Simulation summary

Within DFT-LDA, hexagonal Co3 Ge1 Si2 Ti3 (P-6, hexagonal) is found to have a formation energy per atom of -0.8 eV per atom.

Within GGA-PBE, a thin (10-10)-oriented layer of Mg1 Te1 (~12 Å thick, outermost Te replaced by S) is found to have a ⟨dNN⟩ of 2.605 angstrom, a thickness excluding van der Waals radii of 8.371 angstrom and a separation between a replacement atom and the closest atom in the rest of the thin film of 2.356 angstrom.

Within LDA (VWN), a vanadium atom occupying a Ti lattice site in 1T-TiS2 (+1% biaxial strain in the (0001) plane, 1/9 doping) (remark: doubtful: the moment doesn't fit the electron count, so bands are partly filled on this k-mesh) is found to have a total magnetization of the cell of 0.746 μ_B and a maximum local spin moment of 0.590 μ_B.

Within GGA-PBEsol, monoclinic Ge3 Si1 (100) (C2/m, monoclinic) (19.5 Å thick hydrogen-passivated film) is found to have a surface energy referenced to the bulk and molecular H2 of 0.325 J/m^2.

trigonal Ge6 Si5 Sn1 (P3m1, trigonal) was studied in B3LYP, where its theoretical maximum gap around the Fermi energy equals 0.488 eV and its theoretical energy gap between occupied and unoccupied states equals 0.488 eV.

Within GGA-PBE, the (111) surface of cuprite (Cu2O) (5.0 Å thick film) is found to have an E_vac − E_CBM of 4.5 eV. As measured, Cu2O (cuprite, Pn-3m) has an electron affinity of 3.3 eV (approximate).

orthorhombic In3 P2 Sb1 (010) (Imm2, orthorhombic) (12.9 Å thick film) was studied in GGA-PBE, where its E_vac − E_CBM equals 4.1 eV.

An As atom occupying a S lattice site in tetragonal Ga1 Li1 S2 (I-42d, tetragonal) (1 in every 16 substituted) was studied in PBE+D3(BJ), where its total magnetization of the cell equals 0.998 μ_B and its maximum local spin moment equals 0.355 μ_B.